First-principles data

TaMoN2 (tantalum molybdenum nitride) [P6_3/mmc]; DFT-PBE; DOS within ~0.4 eV of E_F: 0.292 states/eV per atom
silicon-I(111) surface, 9.5 Å thick hydrogen-passivated film; DFT-r2SCAN; ionization energy: 4.99 eV
Ge3Si(10-10) surface [P6_3mc], 10.3 Å thick hydrogen-passivated film; DFT-PBEsol; centre-to-centre vertical distance between the film's highest and lowest atoms other than hydrogen: 9.132 Å; minimum interatomic distance excluding H atoms: 2.397 Å
TaPbPCl [P3m1], 2D sheet, 2 layers thick; PBE+D3(BJ); cleavage energy E_cl: 0.37 J/m^2
Al2BN3 [Cmc21], (100) surface, 13.4 Å film; DFT-PBE; surface energy γ: 2.59 J/m^2
intermetallic Mg5Al2 [C2/m]; DFT-PBE; cell volume per atom: 21.5 Å³ per atom
Cd3Hg2S3Se2(11-20) surface [R3m], film thickness 4.3 Å; DFT-PBE; conduction band minimum below the vacuum level: 4.10 eV
In2SbAs(100) surface [P-4m2], film thickness 11.4 Å; DFT-PBE; conduction band minimum below the vacuum level: 4.18 eV
Fe2VN3 (iron vanadium nitride) [P3m1]; DFT-PBEsol; unit-cell parameter a: 2.993 Å; unit-cell edge length c: 7.397 Å; density ρ: 5.921 g/cc; average nearest-neighbor distance: 1.825 Å; smallest interatomic separation: 1.792 Å
W3MoSe8 (tungsten molybdenum selenide) [Pmm2], neutral V_W (site 1 of 3), supercell size: 24 atoms; DFT-PBE (remark: doubtful: the moment doesn't fit the electron count, so bands are partly filled on this k-mesh); total magnetization of the cell: 0.750 μ_B; maximum local spin moment: 0.099 μ_B
rutile germanium dioxide; DFT (LDA) (remark: doubtful: it includes the strain energy of another functional's geometry); E_form: -1.90 eV atom⁻¹; vs experiment: formation enthalpy -580.2 kJ/mol (crII, 298.15 K)
monoclinic silver carbonate(001) surface, film thickness 15.0 Å; DFT-PBE; conduction band minimum below the vacuum level: 5.30 eV
Cu3Se2 (copper selenide) [Cmm2], P_Se (8-fold site), 1 of 12 replaced; DFT-PBEsol; unit-cell parameter a: 5.320 Å; b lattice parameter: 5.350 Å; unit-cell edge length c: 5.711 Å; average bond length at the dopant site (8 nearest neighbors): 2.403 Å; relative change in volume per atom: -0.234 %
PdNiSi2 (palladium nickel silicide) [Pmn2_1], (100) surface plane, film thickness 8.5 Å; DFT-PBE; average nearest-neighbor distance: 2.316 Å; extent of the slab's atomic coordinates along the surface normal: 6.721 Å; smallest interatomic separation: 2.231 Å
Ti2AgCu [P4mm]; PET-OMAD-S (machine-learned potential) (remark: without LO-TO splitting); highest optical phonon frequency at Γ: 302 cm-1
Sn4S2TeSe5 [Pm]; PBE+D3(BJ); DOS within ~0.4 eV of E_F: 0.165 states/eV per atom; ΔH_mix relative to Sn2SSe3 (P2/m) and Sn2STe3 (P2/m): 11.14 meV/atom
InGaAlAs3 (indium gallium aluminum arsenide) [Imm2], (010) surface plane, film thickness 8.3 Å; DFT-PBE; ionization energy: 5.00 eV
MoReS4 (molybdenum rhenium sulfide) [Pm]; PBE+D3(BJ); cell volume per atom: 17.0 Å³ per atom
ZrSnS4 (zirconium tin sulfide) [P2/m], 2D sheet, 2 layers thick; DFT-HSE06; conduction band minimum below the vacuum level: 6.12 eV
PtNiGeSi [P4mm]; DFT-PBEsol; DOS within ~0.2 eV of E_F: 0.271 states/eV per atom; average Fermi velocity: 6.037 10⁵ m/s; modulus of rigidity (Hill average): 57.72 GPa; E_Hill: 155.9 GPa; elastic tensor component C11: 197.7 GPa; elastic tensor component C12: 167.2 GPa
MgCdAl4O8 [F-43m]; PBEsol+D3(BJ); computed bandgap energy: 3.50 eV
HfZrN [Pmn21], (100) surface, 6.6 Å film; DFT-r2SCAN; DOS within ~0.2 eV of E_F: 0.815 states/eV per atom
InGaO3 [R-3], (0001) surface, 14.1 Å film; SevenNet-l3i5 (machine-learned potential); surface energy γ: 0.98 J/m^2
GaAlO3 (gallium aluminum oxide) [R-3], (0001) surface plane, film thickness 4.4 Å; DFT-PBE (remark: doubtful: it includes the strain energy of another functional's geometry); surface energy γ: 1.35 J/m^2